First-principles data

crystal; space group; case; method; remark; result
V2GaS4; I41/amd; -; r²SCAN; -; total magnetic moment per atom 0.00 μB per atom
CoPd4; I4/m; spins ferromagnetic; WC; doubtful: it includes the strain energy of another functional's geometry; formation enthalpy 0.03 eV per atom
ScPd3B; Pm-3m; -; GGA-PBEsol; -; "calculated density 8.567 g/cm3; average nearest-neighbor distance 2.260 Å; lattice parameter a 4.173 Å; ⟨d⟩ from the Sc site to its 12 NNs 2.951 Å"
Cs6TaNbTe8; P-43m; -; HSE06; -; computed band gap 2.10 eV